compound & symmetry & theory & C$_{44}$ [GPa] & Poisson's ratio (Hill) & polycrystalline P-wave velocity [km/s] & transverse wave speed c$_T$ in a polycrystalline solid [km/s] & Debye temperature derived from elastic moduli [K] \\
\hline
tetragonal TiZn$_2$Te$_4$ & I$\bar{4}$2m, No. 121 & PET-OMAD-S (machine-learned potential) & 13.80 & 0.301 & 2.764 & 1.476 & 158.2 \\
tetragonal ordered Mg$_{0.5}$Cd$_{0.5}$S & P4/mmm, No. 123 & LDA & 43.05 & 0.274 & 5.737 & 3.200 & 403.6 \\